Calculated properties

## amorphous Ta₂O₅ with 4.7 OH groups/nm², N atom (bonded to 2 C and Si, and to Ta of the surface) of intact adsorbed SiMe3(NMe2), coverage 0.79 per nm²
HSE06 ΔSCF on r²SCAN+rVV10 geometries results
remark: not checked against measurements; one small patch, and a learned potential made the glass; the surface is metastable, as it has a lower form; at best metastable, as a reacted form is lower
core-level N 1s binding-energy shift (relative to N bonded to 2 C and Si in gaseous SiMe3(NMe2)): -0.27 eV

## α-cristobalite SiO₂(101) with 4.9 Q³ silanols/nm², N atom (in C8H23HfN4; bonded to 2 C and Hf; one of 2 alike) of the adsorbed product of the step O-Hf(NEtMe)3* + Me2NNH2 → O-Hf(NEtMe)2(NHNMe2)* + HNEtMe (earlier: Hf(NEtMe)4 binds at O-H and loses NEtMe as HNEtMe), coverage 0.61 per nm²
PBEsol ΔSCF on r²SCAN+rVV10 geometries results
remark: not checked against measurements; the product may have lower forms
core-level N 1s binding-energy shift (relative to N bonded to 2 C and Hf in gaseous Hf(NEtMe)4): -0.14 eV

## hydroxylated monoclinic HfO2(001), with 7.6 bridging OH per nm², N atom (in C7H11HfN; bonded to 2 C and Hf, and to Hf of the surface) of the adsorbed product of the step O-H* + O-Hf(C5H5)(NMe2)2* → (O)2Hf(C5H5)(NMe2)* + HNMe2 (earlier: HfCp(NMe2)3 binds at O-H and loses NMe2 as HNMe2), coverage 0.95 per nm²
r²SCAN ΔSCF on r²SCAN+rVV10 geometries results
remark: not checked against measurements; the product may have lower forms
core-level N 1s binding-energy shift (relative to N bonded to 2 C and Hf in gaseous HfCp(NMe2)3, a mean over 3 such atoms): 0.09 eV
initial-state part of the N 1s shift (relative to N bonded to 2 C and Hf in gaseous HfCp(NMe2)3, a mean over 3 such atoms): 1.02 eV
final-state (screening) part of the N 1s shift (relative to N bonded to 2 C and Hf in gaseous HfCp(NMe2)3, a mean over 3 such atoms): -0.93 eV

## Ge(100)-(2×1):H,OH with one of each on every dimer and all OH along the same edge of the row, N atom (in C4H13N2Si; bonded to 2 C and Si) of the adsorbed product of the step O-H* + SiH(NMe2)3 → O-SiH(NMe2)2* + HNMe2, coverage 0.78 per nm²
r²SCAN ΔSCF on r²SCAN+rVV10 geometries results
remark: not checked against measurements; the product may have lower forms
core-level N 1s binding-energy shift (relative to N bonded to 2 C and Si in gaseous SiH(NMe2)3): -0.75 eV
initial-state part of the N 1s shift (relative to N bonded to 2 C and Si in gaseous SiH(NMe2)3): 0.54 eV
final-state (screening) part of the N 1s shift (relative to N bonded to 2 C and Si in gaseous SiH(NMe2)3): -1.29 eV

## Si3N4 on the polar faces of Al0.25Ga0.75N, N atom (bonded to 1 H at 1.01 Å, 1 Al at 1.90 Å and 2 Ga at 1.95 Å; bonded to the added H; 1.5 Å into the Al0.25Ga0.75N from the interface at the metal face (0001) of Al0.25Ga0.75N) at interstitial H (charge +1; 1.4 Å into the Al0.25Ga0.75N from the interface at the metal face (0001) of Al0.25Ga0.75N) in a stack
r²SCAN ΔSCF on HSE06 geometries results
remark: atoms' shifts narrowly missed their lab check; one small model of the interface
core-level N 1s binding-energy shift (relative to the mean line inside the Al0.25Ga0.75N without the defect): 1.21 eV

## m-phase HfO₂(010) film between TiN(001) contacts, N atom (bonded to 1 N at 1.40 Å and 4 Ti at 1.99 to 2.13 Å; 2.5 Å from the defect's centre; 0.3 Å into the electrode from the electrode's outer plane) at interstitial O (2.3 Å into the electrode from the electrode's outer plane) in a stack
r²SCAN ΔSCF results
remark: atoms' shifts narrowly missed their lab check; one small model of the interface; the stack has a lower, rebuilt form; includes a wider rearrangement of the stack; atoms move off their sites
core-level N 1s binding-energy shift (relative to the same atom without the defect): 0.97 eV

## Si₄O₅N₂ layer on the (001) surface of silicon, N atom (bonded to 3 Si at 1.74 to 1.82 Å; 3.5 Å from the defect's centre; 1.9 Å into the amorphous Si4O5N2 from the interface) at a Si dangling bond (backed by three Si, a centre of the Pb family) with P in place of the Si (charge 0; 0.9 Å into the Si from the interface) in a stack
r²SCAN ΔSCF on HSE06 geometries results
remark: atoms' shifts narrowly missed their lab check; one small model of the interface
core-level N 1s binding-energy shift (relative to the mean line inside the amorphous Si4O5N2 without the defect): 0.07 eV

## wurtzite AlN (space group P63mc), Ca on Al's site next to Ti on Al's site, charge 0, atom: N with 1 Ti at 1.85 Å, 2 Al at 1.87 Å and 1 Ca at 2.23 Å, 1.9 Å from the defect
r²SCAN ΔSCF results
remark: such values missed their lab check
core-level N 1s binding-energy shift (relative to the perfect crystal): -0.29 eV
initial-state part of the N 1s shift (relative to the perfect crystal): 0.11 eV
final-state (screening) part of the N 1s shift (relative to the perfect crystal): -0.40 eV

## amorphous Al2O3 with 7.2 OH per nm², N atom (in C16H41N4Ta; bonded to H, 2 C and Ta) of reacted Ta(NtBu)(NEt2)3 (turned into C16H41N4Ta (with H2 from the slab, on O)), coverage 0.45 per nm²
HSE06 ΔSCF on r²SCAN+rVV10 geometries results
remark: not checked against measurements; one small patch, and a learned potential made the glass; the surface is metastable, as it has a lower form; other products may be lower
core-level N 1s binding-energy shift (relative to N bonded to 2 C and Ta in gaseous Ta(NtBu)(NEt2)3): 2.17 eV

## (1̄11)-oriented monoclinic ZrO₂ after surface hydroxylation (4.5 × 10¹⁴ OH/cm² in bridging sites), N atom (bonded to 3 F, and to Zr of the surface) of intact adsorbed NF3, coverage 0.75 per nm²
HSE06 ΔSCF on r²SCAN+rVV10 geometries results
remark: not checked against measurements; at best metastable, as a reacted form is lower; less sure, as electrons probably drifted into a level that the hole pulls down; functionals disagree widely
core-level N 1s binding-energy shift (relative to N bonded to 3 F in gaseous NF3): -1.56 eV

## clean (101) face of TiO₂ in the anatase structure, N atom (bonded to 2 C and Si, and to Ti of the surface) of intact adsorbed SiMe3(NMe2), coverage 0.86 per nm²
r²SCAN ΔSCF on r²SCAN+rVV10 geometries results
remark: not checked against measurements
core-level N 1s binding-energy shift (relative to N bonded to 2 C and Si in gaseous SiMe3(NMe2)): 0.55 eV
initial-state part of the N 1s shift (relative to N bonded to 2 C and Si in gaseous SiMe3(NMe2)): 2.14 eV
final-state (screening) part of the N 1s shift (relative to N bonded to 2 C and Si in gaseous SiMe3(NMe2)): -1.59 eV

## hydroxylated wurtzite ZnO(101̄0) with 3.0 terminal OH, 3.0 bridging OH and 3.0 H₂O per nm², N atom (in C6H18N3Sn; bonded to 2 C and Sn; accepting an H bond from O) of the adsorbed product of the step O-H* + Sn(NMe2)4 → O-Sn(NMe2)3* + HNMe2, coverage 0.75 per nm²
r²SCAN ΔSCF on r²SCAN+rVV10 geometries results
remark: not checked against measurements; the product may have lower forms
core-level N 1s binding-energy shift (relative to N bonded to 2 C and Sn in gaseous Sn(NMe2)4): -0.37 eV
initial-state part of the N 1s shift (relative to N bonded to 2 C and Sn in gaseous Sn(NMe2)4): 0.69 eV
final-state (screening) part of the N 1s shift (relative to N bonded to 2 C and Sn in gaseous Sn(NMe2)4): -1.06 eV

## bare β-Si₃N₄ (101̄0) surface, N atom (bonded to 3 H, and to Si of the surface) of intact adsorbed NH3, coverage 0.76 per nm²
HSE06 ΔSCF on r²SCAN+rVV10 geometries results
remark: not checked against measurements
core-level N 1s binding-energy shift (relative to N bonded to 3 H in gaseous NH3): 3.56 eV

## Si(100)-(2×1):H,OH with one of each on every dimer and all OH along the same edge of the row, N atom (in a molecule with no bond to the surface; bonded to N and C; accepting an H bond from O) of intact adsorbed benzotriazole, coverage 0.85 per nm²
PBEsol ΔSCF on r²SCAN+rVV10 geometries results
remark: not checked against measurements; the surface is metastable, as it has a lower form; less sure, as electrons probably drifted into a level that the hole pulls down
core-level N 1s binding-energy shift (relative to N bonded to N and C in gaseous benzotriazole): -0.32 eV

## Si3N4 on the polar faces of GaN, N atom (bonded to 4 Ga at 1.93 to 1.97 Å; 3.2 Å from the defect's centre; 5.9 Å into the GaN from the interface at the N face (000-1) of GaN) at an N vacancy (charge -1; 6.0 Å into the GaN from the interface at the N face (000-1) of GaN) in a stack
HSE06 ΔSCF results
remark: atoms' shifts narrowly missed their lab check; one small model of the interface
core-level N 1s binding-energy shift (relative to the mean line inside the GaN without the defect): -0.57 eV

## hydroxylated hexagonal La2O3(0001), with 10.0 OH per nm², N atom (in C4H13N2OZr; bonded to 2 C and Zr; accepting an H bond from O; one of 2 alike) of the adsorbed product of the step O-Zr(NMe2)3* + H2O → O-Zr(NMe2)2(OH)* + HNMe2 (earlier: Zr(NMe2)4 binds at O-H and loses NMe2 as HNMe2), coverage 0.83 per nm²
PBEsol ΔSCF on r²SCAN+rVV10 geometries results
remark: not checked against measurements; one of several forms of this termination; the surface is metastable, as it has a lower form; the product may have lower forms; a little less sure, as it converged slowly
core-level N 1s binding-energy shift (relative to N bonded to 2 C and Zr in gaseous Zr(NMe2)4): -1.98 eV

## bare a-InGaZnO₄, N atom (bonded to 2 C and Hf, and to Zn of the surface) of intact adsorbed HfCp(NMe2)3, coverage 0.86 per nm²
PBEsol ΔSCF on r²SCAN+rVV10 geometries results
remark: not checked against measurements; one small patch, and a learned potential made the glass
core-level N 1s binding-energy shift (relative to N bonded to 2 C and Hf in gaseous HfCp(NMe2)3, a mean over 3 such atoms): 1.31 eV

## gaseous imidazole, N atom (bonded to H and 2 C), isolated molecule
all-electron r²SCAN ΔSCF on r²SCAN+rVV10 geometries results
core-level N 1s binding-energy shift (relative to N bonded to 3 H in gaseous NH3): 1.22 eV

## W(110) (clean surface), N atom (bonded to H, C and N, and to W of the surface) of intact adsorbed benzotriazole, coverage 0.88 per nm²
r²SCAN ΔSCF on r²SCAN+rVV10 geometries results
remark: not checked against measurements
core-level N 1s binding-energy shift (relative to N bonded to H, C and N in gaseous benzotriazole, after adding the adsorbate-free surface's work function): -1.47 eV
initial-state part of the N 1s shift (relative to N bonded to H, C and N in gaseous benzotriazole, after adding the adsorbate-free surface's work function): 1.34 eV
final-state (screening) part of the N 1s shift (relative to N bonded to H, C and N in gaseous benzotriazole, after adding the adsorbate-free surface's work function): -2.81 eV

## 1 ML H(fcc)/Ru(0001), N atom (bonded to 2 H and C, and to Ru of the surface; donating an H bond to O) of intact adsorbed (3-aminopropyl)triethoxysilane, coverage 0.63 per nm²
PBEsol ΔSCF on r²SCAN+rVV10 geometries results
remark: not checked against measurements; at best metastable, as a reacted form is lower
core-level N 1s binding-energy shift (relative to N bonded to 2 H and C in gaseous APTES, after adding the adsorbate-free surface's work function): -0.41 eV

## Al₂O₃-on-GaN heterostructure with (0001) substrate orientation, N atom (bonded to 4 Ga at 1.89 to 1.96 Å; 3.4 Å from the defect's centre; 1.6 Å into the GaN from the interface at the Ga face (0001) of GaN) at an N vacancy with added F (charge 0; 0.4 Å into the GaN from the interface at the Ga face (0001) of GaN) in a stack
PBEsol ΔSCF on HSE06 geometries results
remark: atoms' shifts narrowly missed their lab check; one small model of the interface; the glass has partly ordered
core-level N 1s binding-energy shift (relative to the mean line inside the GaN without the defect): 0.19 eV
initial-state part of the N 1s shift (relative to the mean line inside the GaN without the defect): 0.09 eV
final-state (screening) part of the N 1s shift (relative to the mean line inside the GaN without the defect): 0.10 eV

## bare Pt(111), N atom (bonded to 2 C and Hf; one of 2 alike) of intact adsorbed Hf(NMe2)4, coverage 0.94 per nm²
PBEsol ΔSCF on r²SCAN+rVV10 geometries results
remark: not checked against measurements
core-level N 1s binding-energy shift (relative to N bonded to 2 C and Hf in gaseous Hf(NMe2)4, after adding the adsorbate-free surface's work function): 0.27 eV

## wurtzite GaN (space group P63mc), In on Ga's site next to Si on Ga's site, charge +1, atom: N with 1 Si at 1.76 Å, 2 Ga at 1.99 to 2.00 Å and 1 In at 2.15 Å, 1.8 Å from the defect
HSE06 ΔSCF on r²SCAN geometries results
remark: such values missed their lab check
core-level N 1s binding-energy shift (relative to the perfect crystal): 0.74 eV

## hydroxylated β-Ga2O3(010), with 5.8 terminal OH and 5.8 bridging OH per nm², N atom (in C11H25HfN3; bonded to 2 C and Hf) of reacted HfCp(NMe2)3 (turned into C11H25HfN3 (with H2 from the slab, on O)), coverage 0.73 per nm²
PBEsol ΔSCF on r²SCAN+rVV10 geometries results
remark: not checked against measurements; other products may be lower
core-level N 1s binding-energy shift (relative to N bonded to 2 C and Hf in gaseous HfCp(NMe2)3, a mean over 3 such atoms): 0.12 eV

## clean GaAs(110) surface, N atom (bonded to 2 C and Ti, and to Ga of the surface; one of 2 alike) of intact adsorbed Ti(NMe2)4, coverage 0.74 per nm²
r²SCAN ΔSCF on r²SCAN+rVV10 geometries results
remark: not checked against measurements
core-level N 1s binding-energy shift (relative to N bonded to 2 C and Ti in gaseous Ti(NMe2)4): 0.80 eV
initial-state part of the N 1s shift (relative to N bonded to 2 C and Ti in gaseous Ti(NMe2)4): 2.44 eV
final-state (screening) part of the N 1s shift (relative to N bonded to 2 C and Ti in gaseous Ti(NMe2)4): -1.64 eV

## gaseous borazine, N atom (bonded to H and 2 B; one of 3 alike), isolated molecule
all-electron r²SCAN ΔSCF on r²SCAN+rVV10 geometries results
core-level N 1s binding-energy shift (relative to N bonded to 3 H in gaseous NH3): -0.99 eV

## fully strained Al₀.₂₅Ga₀.₇₅N on (0001) GaN, N atom (bonded to 3 Ga at 1.91 to 1.97 Å and 1 Al at 1.93 Å; 2.3 Å from the defect's centre; 1.6 Å into the Al0.25Ga0.75N from the interface at the N face (000-1) of GaN) at interstitial H (charge -1; 0.3 Å into the Al0.25Ga0.75N from the interface at the N face (000-1) of GaN) in a stack
r²SCAN ΔSCF on HSE06 geometries results
remark: atoms' shifts narrowly missed their lab check; one small model of the interface; the alloy is an ordered stand-in
core-level N 1s binding-energy shift (relative to the same atom without the defect): -0.77 eV

## monoclinic HfO2(001) between TaN(001) electrodes, N atom (bonded to 5 Ta at 2.02 to 2.46 Å; 3.5 Å from the defect's centre; in the electrode's outer plane) at Al on Hf's site (3.2 Å into the monoclinic HfO2(001) from the electrode's outer plane) in a stack
r²SCAN ΔSCF results
remark: atoms' shifts narrowly missed their lab check; one small model of the interface; the stack has a lower, rebuilt form; includes a wider rearrangement of the stack; atoms move off their sites
core-level N 1s binding-energy shift (relative to the same atom without the defect): -0.49 eV

## bare Si0.5Ge0.5(100), with buckled dimers (p(2×2)), N atom (in N2, which has no bond to the surface; bonded to N; one of 2 alike) of reacted N2O (split into N2 (with no bond to the surface) and O (on Si)), coverage 0.82 per nm²
HSE06 ΔSCF on r²SCAN+rVV10 geometries results
remark: not checked against measurements; one random arrangement of the alloy; other products may be lower; less sure, as electrons probably drifted into a level that the hole pulls down; a charge-transfer final state, so the main line may lie higher
core-level N 1s binding-energy shift (relative to N bonded to N in gaseous N2O): -2.33 eV

## Mo(110) (clean surface), N atom (bonded to 2 C and Hf, and to Mo of the surface; one of 3 alike) of intact adsorbed Hf(NEt2)4, coverage 0.65 per nm²
PBEsol ΔSCF on r²SCAN+rVV10 geometries results
remark: not checked against measurements
core-level N 1s binding-energy shift (relative to N bonded to 2 C and Hf in gaseous Hf(NEt2)4, after adding the adsorbate-free surface's work function): 0.80 eV

## h-BN, O–Al defect pair (O_{N}–Al_{B}), at the measured lattice, charge +1, atom: N with 2 B at 1.40 to 1.42 Å and 1 Al at 1.74 Å, 1.7 Å from the defect
HSE06 ΔSCF on r²SCAN geometries results
remark: such values missed their lab check
core-level N 1s binding-energy shift (relative to the perfect crystal): -0.28 eV

## bare, distorted (100) surface of cubic TaN, N atom (in C12H30N4W; bonded to C and W, and to Ta of the surface; one of 2 alike) of reacted W(NtBu)2(NMe2)2 (split into C10H24N3W (on N and Ta) and C2H6N (on Ta)), coverage 0.65 per nm²
RPBE ΔSCF on r²SCAN+rVV10 geometries results
remark: not checked against measurements; the thin slab distorts; the surface is metastable, as it has a lower form; the slab is probably too thin, so it may be 0.4 eV off; other products may be lower
core-level N 1s binding-energy shift (relative to N bonded to C and W in gaseous W(NtBu)2(NMe2)2, after adding the adsorbate-free surface's work function): -1.12 eV